Relaxed structures from a DFT study of interstitial O near the interface of SiO2 on the polar faces of 4H-SiC (model 3)

They can include metastable forms and reference structures, such as a clean host or a free molecule. Learned potentials proposed many of the starting structures, and made any amorphous part.

A periodic cell (C91H8O63Si119), relaxed in r2SCAN:
281
Lattice="11.0972 0 0 -0.4268 11.089 0 -0.2774 0.1456 26.3739" pbc="T T T"
C 4.108 4.517 0.613
C 3.259 7.502 0.578
C 0.026 0.064 0.739
C 8.023 0.806 0.663
C 5.013 1.538 0.688
C 1.945 2.196 0.743
C 10.116 3.023 0.715
C 7.113 3.776 0.671
C 1.139 5.233 0.736
C 5.5 9.662 0.667
C 9.282 5.977 0.777
C 6.297 6.721 0.75
C 0.318 8.183 0.78
C 8.498 8.996 0.805
C 2.402 10.421 0.835
Si 3.7 2.765 1.227
Si 9.761 1.276 1.266
Si 6.721 2.039 1.3
Si 0.711 3.509 1.326
Si 8.832 4.251 1.306
Si 5.833 4.995 1.303
Si 2.847 5.756 1.261
Si 8.014 7.215 1.327
Si 4.998 7.955 1.288
Si 4.174 10.896 1.271
Si -0.121 6.465 1.356
Si 2.012 8.669 1.365
Si 10.216 9.456 1.395
Si 7.163 10.199 1.356
Si 1.611 0.556 1.612
C 9.713 1.282 3.19
C 6.708 2.026 3.187
C 3.702 2.766 3.157
C 0.727 3.504 3.221
C 8.837 4.239 3.201
C 5.838 4.984 3.187
C 2.861 5.738 3.172
C -0.117 6.463 3.24
C 7.997 7.22 3.214
C 4.987 7.947 3.184
C 7.147 10.169 3.227
C 4.147 10.893 3.187
C 2.018 8.671 3.251
C 10.158 9.431 3.271
C 1.594 0.549 3.401
Si 6.279 0.303 3.833
Si 8.421 2.511 3.826
Si 5.416 3.257 3.81
Si 2.437 4.006 3.822
Si 7.557 5.473 3.819
Si 4.562 6.219 3.82
Si 6.702 8.435 3.829
Si 3.719 9.173 3.85
Si 3.322 1.052 3.877
Si 0.292 1.798 3.901
Si 10.545 4.74 3.852
Si 1.588 6.95 3.865
Si 9.706 7.7 3.865
Si 0.748 9.891 3.935
Si 8.861 10.657 3.86
C 6.271 0.293 5.722
C 8.416 2.504 5.727
C 5.418 3.247 5.71
C 2.438 3.998 5.73
C 7.554 5.46 5.71
C 4.561 6.21 5.716
C 6.694 8.422 5.72
C 3.71 9.172 5.747
C 3.301 1.044 5.764
C 0.298 1.787 5.783
C 10.55 4.739 5.75
C 1.585 6.953 5.759
C 9.695 7.694 5.755
C 0.738 9.903 5.808
C 8.845 10.647 5.75
Si 6.702 2.014 6.342
Si 8.842 4.233 6.349
Si 5.842 4.972 6.332
Si 7.978 7.182 6.332
Si 7.125 10.149 6.342
Si 1.585 0.552 6.406
Si 9.692 1.279 6.381
Si 3.717 2.768 6.366
Si 0.733 3.512 6.388
Si 2.86 5.72 6.369
Si -0.122 6.468 6.386
Si 4.985 7.93 6.352
Si 2.01 8.671 6.41
Si 10.121 9.417 6.397
Si 4.142 10.893 6.372
C 6.703 2 8.228
C 8.85 4.227 8.233
C 5.835 4.962 8.216
C 7.974 7.163 8.199
C 4.97 7.919 8.237
C 7.117 10.134 8.219
C 1.577 0.548 8.306
C 9.699 1.268 8.261
C 3.708 2.76 8.251
C 0.735 3.507 8.283
C 2.849 5.721 8.26
C -0.122 6.477 8.281
C 1.993 8.677 8.308
C 10.11 9.419 8.285
C 4.129 10.887 8.254
Si 7.135 3.734 8.831
Si 6.266 6.69 8.834
Si 8.391 8.877 8.824
Si 5.404 9.642 8.849
Si 7.997 0.762 8.859
Si 4.987 1.525 8.871
Si 2.013 2.274 8.931
Si 10.124 2.984 8.892
Si 4.121 4.483 8.872
Si 1.146 5.238 8.917
Si 9.267 5.96 8.865
Si 3.263 7.438 8.919
Si 2.43 10.401 8.928
Si 10.965 0.05 8.95
Si 0.279 8.205 8.962
C 8.01 0.72 10.743
C 7.148 3.723 10.697
C 9.281 5.952 10.75
C 6.251 6.674 10.707
C 8.357 8.82 10.662
C 5.388 9.62 10.726
C 4.993 1.52 10.761
C 2.022 2.28 10.845
C 10.132 2.961 10.783
C 4.107 4.487 10.756
C 1.131 5.252 10.819
C 3.232 7.444 10.832
C 2.44 10.41 10.831
C 0.245 8.245 10.918
C 10.542 11.136 10.891
Si 6.735 1.983 11.287
Si 8.868 4.218 11.323
Si 5.84 4.947 11.287
Si 7.115 10.048 11.27
Si 3.753 2.781 11.447
Si 0.721 3.52 11.43
Si 7.95 7.097 11.376
Si 4.972 7.893 11.367
Si 4.17 10.872 11.396
Si 1.619 0.548 11.504
Si 9.674 1.258 11.507
Si 2.834 5.71 11.462
Si -0.142 6.495 11.472
Si 1.988 8.727 11.528
Si 9.916 9.443 11.464
C 6.805 1.931 13.101
C 8.926 4.225 13.15
C 5.835 4.922 13.097
C 7.327 9.834 13.1
C 4.991 7.829 13.243
C 8.986 9.489 13.207
C 0.736 3.585 13.317
C 7.91 6.943 13.304
C 4.319 10.845 13.284
C 1.768 0.659 13.405
C 3.844 2.83 13.387
C 2.836 5.715 13.413
C -0.142 6.593 13.396
C 9.742 1.307 13.491
C 2.085 8.775 13.472
Si 6.537 0.21 13.723
Si 7.502 5.185 13.848
Si 4.616 6.095 13.84
Si 6.703 8.221 13.787
Si 3.561 1.109 13.938
Si 0.371 1.872 13.916
Si 8.349 2.626 13.912
Si 5.683 3.246 13.867
Si 10.503 4.818 13.917
Si 9.452 7.72 13.946
Si 2.434 3.969 14.016
Si 1.612 7.052 14.041
Si 3.901 9.136 13.984
Si 1.196 10.178 14.395
Si 9.359 10.733 14.419
O -0.318 10.088 14.91
C 7.164 3.692 15.107
O 6.535 0.385 15.337
O 4.86 5.887 15.449
H 9.509 7.76 15.423
O 6.761 8.23 15.421
O 0.292 1.888 15.543
O 3.838 1.225 15.567
O 10.244 4.853 15.561
O 4.304 9.079 15.608
O 2.153 3.754 15.661
O 1.8 7.22 15.668
O 8.52 10.719 15.823
O 1.891 10.352 15.87
H 7.14 3.711 16.191
Si 5.628 8.675 16.489
Si 7.109 11.063 16.52
Si 1.204 2.741 16.565
Si 2.98 0.47 16.714
Si 10.592 4.924 17.142
Si 4.749 5.98 17.05
Si 1.932 6.8 17.22
O 6.349 9.868 17.323
O 2.05 1.64 17.379
O 7.722 1.235 17.49
O 0.162 3.498 17.548
O 3.213 5.87 17.484
O 0.629 5.968 17.526
O 5.319 7.44 17.488
O 5.512 4.76 17.767
O 3.278 10.908 17.984
O 9.412 5.514 18.095
O 1.967 7.935 18.367
Si 7.552 1.658 19.014
O 7.087 3.201 19.122
Si 5.776 4.14 19.237
O -0.454 7.751 19.394
Si 9.751 6.374 19.466
Si 2.77 10.67 19.507
Si 1.047 8.355 19.646
O 8.988 1.496 19.749
O 1.292 9.974 19.651
O 6.475 0.71 19.787
O 4.534 3.245 19.763
O 8.304 6.801 20.034
O 3.881 9.64 20.073
O 6.056 5.364 20.245
O 3.145 1.007 20.274
O 10.545 5.325 20.43
O 6.017 8.003 20.532
Si 6.874 6.655 20.761
Si 3.935 2.265 20.916
O 1.508 7.834 21.124
Si 4.873 8.969 21.145
Si 9.108 1.685 21.346
Si 6.315 0.65 21.416
O 9.458 3.214 21.655
O 5.119 1.644 21.837
Si 10.384 4.517 21.818
O 2.988 3.122 21.882
O 5.616 10.215 21.891
O 10.187 0.693 22.009
O 7.684 1.263 22.018
O 2.709 5.749 22.083
O 3.964 8.057 22.113
O 7.148 6.415 22.341
Si 2.523 7.344 22.289
O 0.686 4.106 22.482
Si 2.271 4.312 22.681
O 9.629 5.488 22.842
O 8.728 9.679 23.242
Si 8.251 6.016 23.439
Si 9.511 11.086 23.441
O 2.037 7.659 23.841
O -0.121 11.014 24.114
O 2.647 4.286 24.267
O 8.696 7.313 24.277
Si 8.065 8.767 24.407
O 9.051 0.864 24.471
O 7.682 4.991 24.52
O 6.458 8.637 24.517
O 5.231 4.11 24.616
O 7.167 2.469 24.653
O 3.967 9.149 24.685
O 5.976 11.132 24.663
O 4.093 6.439 24.763
Si 3.176 7.766 25.046
Si 3.903 4.861 25.132
Si 7.607 1.025 25.185
Si 6.723 3.897 25.196
Si 5.396 9.701 25.186
Si 0.817 0.398 25.56
O 1.356 1.974 25.696
O 8.544 9.456 25.781
O 1.739 10.553 25.784
H 4.741 1.667 25.963
H 9.875 3.188 25.991
H 0.811 5.369 26.01
H 6.038 6.862 26.029
H 9.043 6.137 26.062
H 0.039 8.339 26.056

A periodic cell (C91H8O63Si119, charge -1, net moment 1 μB), relaxed in r2SCAN:
281
Lattice="11.0972 0 0 -0.4268 11.089 0 -0.2774 0.1456 26.3739" pbc="T T T"
C 4.116 4.511 0.605
C 3.264 7.497 0.576
C 0.03 0.06 0.738
C 8.026 0.8 0.661
C 5.02 1.534 0.686
C 1.95 2.193 0.74
C 10.12 3.02 0.717
C 7.122 3.772 0.67
C 1.145 5.229 0.733
C 6.304 6.717 0.749
C 5.505 9.656 0.665
C 9.288 5.974 0.779
C 0.323 8.18 0.78
C 8.503 8.992 0.806
C 2.407 10.418 0.832
Si 3.706 2.761 1.227
Si 9.764 1.272 1.269
Si 6.727 2.035 1.302
Si 0.716 3.506 1.327
Si 8.838 4.249 1.313
Si 5.841 4.991 1.303
Si 2.854 5.751 1.259
Si 8.021 7.212 1.332
Si 5.004 7.95 1.29
Si 4.181 10.892 1.273
Si -0.115 6.463 1.359
Si 2.018 8.665 1.366
Si 10.22 9.453 1.398
Si 7.168 10.194 1.36
Si 1.617 0.552 1.611
C 9.718 1.279 3.19
C 6.715 2.024 3.187
C 3.709 2.764 3.152
C 0.734 3.501 3.218
C 8.843 4.239 3.204
C 5.847 4.984 3.186
C 2.87 5.735 3.168
C -0.11 6.462 3.24
C 8.005 7.219 3.216
C 4.997 7.944 3.184
C 2.026 8.668 3.249
C 7.155 10.167 3.229
C 4.157 10.891 3.185
C 10.165 9.428 3.272
C 1.602 0.546 3.398
Si 6.288 0.3 3.84
Si 8.427 2.51 3.831
Si 5.424 3.257 3.813
Si 2.445 4.003 3.822
Si 7.565 5.477 3.831
Si 4.57 6.218 3.824
Si 6.711 8.434 3.84
Si 3.331 1.05 3.878
Si 0.299 1.795 3.901
Si 10.552 4.738 3.855
Si 1.596 6.946 3.866
Si 9.713 7.698 3.873
Si 3.729 9.171 3.852
Si 0.755 9.888 3.938
Si 8.868 10.655 3.868
C 6.285 0.292 5.728
C 8.423 2.507 5.726
C 5.426 3.251 5.708
C 2.445 3.997 5.723
C 10.557 4.736 5.746
C 7.564 5.471 5.721
C 4.57 6.213 5.716
C 6.707 8.424 5.729
C 3.724 9.171 5.742
C 3.313 1.043 5.76
C 0.305 1.785 5.777
C 1.595 6.948 5.754
C 9.705 7.692 5.76
C 0.746 9.899 5.806
C 8.855 10.645 5.756
Si 6.708 2.019 6.348
Si 5.851 4.978 6.342
Si 1.596 0.55 6.403
Si 9.699 1.28 6.386
Si 3.725 2.77 6.368
Si 0.741 3.51 6.387
Si 8.848 4.238 6.357
Si 2.87 5.717 6.372
Si -0.112 6.461 6.389
Si 7.992 7.195 6.365
Si 4.997 7.932 6.363
Si 2.025 8.667 6.406
Si 10.13 9.412 6.411
Si 7.139 10.146 6.364
Si 4.155 10.891 6.377
C 6.704 2.012 8.226
C 3.714 2.766 8.245
C 8.853 4.237 8.232
C 5.845 4.973 8.218
C 7.994 7.193 8.241
C 4.988 7.925 8.242
C 7.134 10.135 8.242
C 1.588 0.546 8.291
C 9.702 1.271 8.259
C 0.74 3.503 8.272
C 2.862 5.716 8.257
C -0.11 6.465 8.274
C 2.016 8.669 8.289
C 10.13 9.413 8.296
C 4.141 10.885 8.252
Si 7.138 3.747 8.842
Si 10.977 0.049 8.943
Si 7.992 0.773 8.864
Si 4.986 1.528 8.87
Si 2.019 2.272 8.925
Si 10.124 2.995 8.891
Si 4.137 4.485 8.886
Si 1.159 5.227 8.918
Si 9.279 5.965 8.887
Si 6.282 6.698 8.857
Si 3.285 7.431 8.917
Si 0.312 8.185 8.948
Si 8.421 8.912 8.909
Si 5.421 9.648 8.874
Si 2.438 10.395 8.917
C 7.986 0.758 10.73
C 4.972 1.525 10.746
C 7.14 3.745 10.702
C 6.278 6.693 10.719
C 2.021 2.273 10.827
C 10.119 2.981 10.769
C 4.126 4.488 10.768
C 1.147 5.224 10.813
C 9.289 5.963 10.764
C 3.27 7.425 10.817
C 8.421 8.901 10.799
C 5.408 9.637 10.75
C 2.434 10.396 10.807
C 0.319 8.194 10.866
C 10.55 11.14 10.857
Si 6.703 2.011 11.286
Si 5.857 4.969 11.336
Si 0.71 3.494 11.429
Si 8.847 4.233 11.362
Si 7.978 7.147 11.406
Si 4.999 7.899 11.375
Si 7.117 10.127 11.37
Si 4.146 10.883 11.39
Si 1.603 0.544 11.473
Si 9.653 1.275 11.451
Si 3.739 2.783 11.453
Si 2.845 5.693 11.467
Si -0.121 6.461 11.472
Si 2.033 8.691 11.496
Si 10.113 9.413 11.504
C 6.692 1.977 13.082
C 5.829 4.957 13.147
C 8.873 4.23 13.187
C 5.009 7.854 13.242
C 7.029 10.103 13.228
C 0.683 3.484 13.309
C 7.925 7.063 13.253
C 4.148 10.882 13.277
C 1.66 0.6 13.371
C 9.608 1.255 13.373
C 3.778 2.818 13.386
C 2.824 5.68 13.413
C -0.111 6.477 13.389
C 2.123 8.704 13.423
C 9.83 9.331 13.423
Si 6.269 0.328 13.763
Si 4.604 6.113 13.846
Si 6.715 8.318 13.795
Si 3.41 1.106 13.915
Si 0.234 1.748 13.893
Si 8.241 2.622 13.916
Si 5.632 3.275 13.913
Si 10.489 4.732 13.905
Si 2.37 3.921 14.012
Si 7.492 5.252 14.008
Si 1.611 6.996 14.029
Si 9.535 7.564 13.964
Si 3.884 9.133 13.952
Si 8.63 10.64 13.965
Si 1.176 10.071 14.273
O -0.338 9.619 14.519
C 7.091 3.583 15.144
O 6.371 0.483 15.388
H 9.495 7.55 15.442
O 6.713 8.235 15.429
O 3.643 1.138 15.549
O 0.173 1.815 15.519
O 4.777 5.927 15.466
O 10.274 4.796 15.554
O 4.245 9.108 15.589
O 8.388 10.664 15.61
O 2.068 3.681 15.66
O 1.776 7.172 15.666
O 1.598 10.302 15.845
H 7.108 3.652 16.224
Si 7.055 11.073 16.441
Si 1.089 2.669 16.537
Si 5.573 8.699 16.473
Si 2.781 0.378 16.678
Si 10.563 4.881 17.132
Si 4.713 6.01 17.06
Si 1.896 6.76 17.219
O 6.297 9.9 17.29
O 1.897 1.556 17.382
O 7.844 1.169 17.465
O 3.187 5.858 17.527
O 5.249 7.484 17.496
O 0.081 3.437 17.551
O 0.611 5.906 17.553
O 5.512 4.811 17.776
O 3.123 10.801 17.921
O 9.379 5.487 18.076
O 1.909 7.915 18.357
Si 7.593 1.636 18.961
O 7.075 3.166 19.036
Si 5.776 4.113 19.201
Si 9.721 6.329 19.448
O -0.495 7.713 19.407
Si 2.72 10.622 19.475
O 6.518 0.684 19.738
O 4.528 3.209 19.709
Si 1.007 8.307 19.651
O 1.252 9.925 19.706
O 9.008 1.538 19.753
O 8.28 6.754 20.035
O 3.873 9.623 20.026
O 3.127 0.976 20.216
O 6.069 5.277 20.282
O 10.518 5.27 20.405
O 5.976 7.931 20.522
Si 6.856 6.599 20.765
Si 3.925 2.23 20.858
O 1.476 7.763 21.123
Si 4.856 8.944 21.104
Si 6.322 0.621 21.358
Si 9.099 1.687 21.351
O 9.447 3.205 21.724
O 5.109 1.599 21.771
O 2.991 3.095 21.839
Si 10.388 4.506 21.817
O 5.628 10.183 21.832
O 10.177 0.682 22.005
O 7.671 1.243 22
O 2.746 5.729 22.085
O 3.93 8.077 22.098
Si 2.514 7.321 22.284
O 7.146 6.392 22.352
O 0.703 4.105 22.465
Si 2.294 4.287 22.658
O 9.658 5.516 22.826
O 8.733 9.665 23.244
Si 8.268 6.005 23.434
Si 9.509 11.078 23.438
O 2.033 7.64 23.839
O -0.124 11.014 24.113
O 2.678 4.248 24.244
O 8.689 7.301 24.286
Si 8.063 8.757 24.409
O 9.045 0.856 24.464
O 7.734 4.952 24.51
O 6.456 8.628 24.514
O 5.26 4.132 24.608
O 7.152 2.452 24.654
O 3.966 9.139 24.681
O 5.975 11.118 24.658
O 4.088 6.431 24.756
Si 3.173 7.757 25.043
Si 3.915 4.851 25.122
Si 7.603 1.012 25.185
Si 6.743 3.891 25.195
Si 5.394 9.691 25.187
Si 0.818 0.395 25.56
O 1.358 1.971 25.692
O 8.542 9.451 25.78
O 1.742 10.551 25.78
H 4.749 1.662 25.961
H 9.876 3.187 25.992
H 0.814 5.368 26.008
H 6.046 6.858 26.028
H 9.048 6.133 26.065
H 0.044 8.337 26.056

A periodic cell (C91H8O63Si119, charge -2), relaxed in r2SCAN:
281
Lattice="11.0972 0 0 -0.4268 11.089 0 -0.2774 0.1456 26.3739" pbc="T T T"
C 4.115 4.493 0.605
C 3.267 7.479 0.571
C 0.028 0.054 0.729
C 8.023 0.788 0.65
C 5.02 1.527 0.684
C 1.949 2.185 0.735
C 10.121 3.015 0.71
C 7.125 3.764 0.663
C 1.147 5.223 0.728
C 6.305 6.71 0.746
C 5.495 9.647 0.657
C 9.29 5.969 0.774
C 0.325 8.176 0.771
C 8.501 8.982 0.801
C 2.405 10.412 0.822
Si 3.707 2.754 1.223
Si 9.761 1.265 1.252
Si 6.73 2.028 1.29
Si 0.718 3.501 1.317
Si 8.838 4.245 1.301
Si 5.84 4.982 1.29
Si 2.86 5.741 1.252
Si -0.112 6.459 1.348
Si 8.021 7.206 1.326
Si 5.002 7.942 1.28
Si 7.163 10.185 1.345
Si 4.18 10.885 1.263
Si 2.024 8.656 1.35
Si 10.219 9.449 1.386
Si 1.614 0.545 1.599
C 9.723 1.282 3.181
C 6.721 2.026 3.182
C 3.715 2.764 3.152
C 0.74 3.505 3.212
C 8.848 4.243 3.198
C 5.854 4.986 3.181
C 2.878 5.736 3.165
C -0.103 6.466 3.233
C 8.011 7.222 3.213
C 5.004 7.946 3.18
C 2.033 8.671 3.241
C 7.159 10.168 3.221
C 4.162 10.893 3.181
C 10.171 9.432 3.265
C 1.607 0.549 3.39
Si 6.295 0.304 3.833
Si 8.433 2.516 3.822
Si 5.431 3.261 3.806
Si 2.453 4.007 3.815
Si 10.559 4.743 3.845
Si 7.571 5.482 3.824
Si 4.578 6.222 3.818
Si 6.718 8.439 3.833
Si 3.737 9.174 3.845
Si 3.337 1.053 3.872
Si 0.305 1.799 3.89
Si 1.605 6.951 3.857
Si 9.72 7.703 3.864
Si 0.761 9.892 3.929
Si 8.873 10.659 3.857
C 6.298 0.304 5.726
C 8.434 2.523 5.72
C 5.44 3.265 5.705
C 2.458 4.01 5.717
C 10.568 4.75 5.738
C 7.575 5.487 5.719
C 4.584 6.227 5.713
C 1.607 6.962 5.748
C 6.719 8.439 5.727
C 3.736 9.184 5.74
C 8.866 10.658 5.748
C 3.325 1.055 5.756
C 0.316 1.798 5.769
C 9.716 7.706 5.754
C 0.757 9.912 5.8
Si 6.722 2.032 6.343
Si 8.861 4.255 6.35
Si 5.863 4.995 6.34
Si 1.607 0.564 6.397
Si 9.71 1.296 6.376
Si 3.739 2.784 6.36
Si 0.754 3.525 6.376
Si 2.884 5.732 6.366
Si -0.099 6.477 6.38
Si 8.005 7.212 6.361
Si 5.012 7.948 6.362
Si 2.037 8.681 6.401
Si 10.14 9.427 6.405
Si 7.154 10.161 6.365
Si 4.169 10.905 6.375
C 9.715 1.295 8.247
C 6.721 2.033 8.222
C 3.733 2.787 8.236
C 8.87 4.264 8.227
C 5.862 5.001 8.221
C 8.013 7.219 8.24
C 5.011 7.95 8.244
C 7.157 10.158 8.249
C 1.603 0.571 8.284
C 0.759 3.53 8.26
C 2.882 5.74 8.251
C -0.092 6.491 8.265
C 2.033 8.692 8.283
C 10.143 9.435 8.291
C 4.163 10.908 8.251
Si 7.153 3.769 8.833
Si 10.987 0.074 8.932
Si 8.01 0.799 8.869
Si 5.003 1.553 8.871
Si 2.04 2.3 8.915
Si 10.145 3.018 8.874
Si 4.152 4.505 8.883
Si 1.178 5.257 8.908
Si 9.299 5.997 8.881
Si 6.307 6.729 8.865
Si 3.307 7.458 8.913
Si 0.328 8.213 8.944
Si 8.443 8.932 8.923
Si 5.445 9.675 8.884
Si 2.457 10.421 8.914
C 8.008 0.792 10.74
C 4.995 1.558 10.746
C 10.146 3.013 10.746
C 7.157 3.774 10.689
C 6.317 6.736 10.736
C 10.98 0.087 10.833
C 2.044 2.313 10.81
C 4.145 4.51 10.768
C 1.174 5.266 10.798
C 9.317 6.005 10.761
C 3.301 7.462 10.806
C 8.455 8.926 10.829
C 5.444 9.673 10.761
C 2.455 10.434 10.795
C 0.335 8.232 10.856
Si 6.72 2.042 11.293
Si 8.875 4.266 11.308
Si 5.871 5.008 11.309
Si 1.604 0.586 11.445
Si 0.738 3.538 11.412
Si 8.022 7.182 11.444
Si 5.022 7.943 11.392
Si 7.154 10.158 11.4
Si 4.169 10.917 11.4
Si 9.676 1.317 11.452
Si 3.758 2.799 11.477
Si 2.874 5.737 11.46
Si -0.084 6.502 11.473
Si 2.051 8.727 11.488
Si 10.152 9.462 11.529
C 6.715 2.025 13.097
C 8.896 4.279 13.118
C 5.854 5.017 13.12
C 1.601 0.625 13.296
C 0.709 3.554 13.275
C 5.027 7.913 13.255
C 7.144 10.138 13.267
C 4.191 10.921 13.266
C 9.632 1.338 13.389
C 3.786 2.812 13.439
C 2.87 5.731 13.385
C -0.059 6.516 13.393
C 8.027 7.139 13.364
C 2.086 8.762 13.39
C 10.162 9.491 13.473
Si 6.317 0.358 13.785
Si 0.278 1.831 13.887
Si 8.282 2.684 13.871
Si 5.635 3.328 13.892
Si 10.505 4.78 13.886
Si 7.534 5.292 13.882
Si 4.625 6.173 13.862
Si 6.732 8.378 13.861
Si 3.337 1.043 13.975
Si 2.398 3.989 14.001
Si 1.67 7.053 14.028
Si 9.719 7.721 14.021
Si 3.847 9.204 13.96
Si 8.79 10.685 14.014
Si 0.836 10.045 14.108
C 7.154 3.762 15.107
O 6.467 0.576 15.394
O 3.361 0.818 15.539
O 0.228 1.956 15.498
O 10.112 4.803 15.491
O 4.803 5.936 15.472
H 9.693 7.685 15.501
O 6.67 8.25 15.479
O 2.067 3.871 15.614
O 1.881 7.3 15.641
O 4.231 9.167 15.568
O 8.464 10.689 15.638
O 1.072 10.274 15.686
H 7.157 3.758 16.193
Si 1.181 2.788 16.532
Si 5.51 8.776 16.513
Si 7.117 11.11 16.469
Si 2.421 0.164 16.88
Si 10.493 4.941 17.064
Si 4.621 6.056 17.075
Si 1.821 6.859 17.21
O 2.068 1.786 17.327
O 0.435 6.111 17.282
O 6.335 9.941 17.281
O 7.927 1.213 17.469
O 0.134 3.581 17.5
O 3.08 5.887 17.475
O 5.143 7.541 17.491
O 5.405 4.871 17.821
O 3.319 10.784 17.776
O 9.3 5.453 18.038
O 1.073 10.648 18.157
O 1.802 7.844 18.48
Si 7.561 1.675 18.956
O 6.92 3.153 18.973
Si 5.612 4.075 19.217
Si 2.392 10.512 19.215
Si 9.59 6.226 19.466
O 10.5 7.571 19.501
O 6.559 0.626 19.674
O 4.356 3.171 19.662
O 8.948 1.716 19.801
Si 0.92 8.138 19.842
O 3.772 9.583 19.835
O 8.127 6.638 20.005
O 2.972 0.867 20.105
O 1.326 9.607 20.288
O 10.329 5.072 20.364
O 5.935 5.177 20.36
O 5.815 7.837 20.491
Si 3.762 2.081 20.741
Si 6.71 6.536 20.768
Si 4.666 8.925 20.946
O 1.303 7.243 21.186
Si 6.236 0.542 21.268
Si 9.003 1.684 21.404
O 5.021 1.529 21.629
O 5.519 10.108 21.728
O 2.888 2.939 21.827
Si 10.338 4.458 21.848
O 10.098 0.637 21.973
O 7.571 1.166 21.988
O 9.402 3.143 21.954
O 3.757 8.086 22.014
O 2.937 5.591 22.181
Si 2.48 7.153 22.279
O 7.078 6.385 22.359
O 0.697 4.166 22.462
Si 2.308 4.179 22.649
O 9.627 5.545 22.798
O 8.743 9.614 23.244
Si 8.227 5.996 23.405
Si 9.496 11.041 23.406
O 2.02 7.507 23.859
O -0.137 11.018 24.097
O 2.669 4.14 24.265
O 8.644 7.265 24.306
Si 8.053 8.732 24.406
O 9.027 0.797 24.456
O 7.723 4.934 24.496
O 6.448 8.624 24.525
O 5.251 4.071 24.617
O 7.173 2.435 24.653
O 3.948 9.089 24.675
O 5.936 11.112 24.661
O 4.108 6.377 24.778
Si 3.17 7.695 25.02
Si 3.899 4.793 25.104
Si 7.59 0.984 25.163
Si 6.744 3.871 25.18
Si 5.367 9.674 25.166
Si 0.811 0.392 25.538
O 1.349 1.966 25.692
O 8.547 9.426 25.779
O 1.737 10.552 25.772
H 4.748 1.658 25.959
H 9.876 3.186 25.985
H 0.822 5.364 26.003
H 6.047 6.852 26.025
H 0.048 8.332 26.047
H 9.043 6.133 26.058
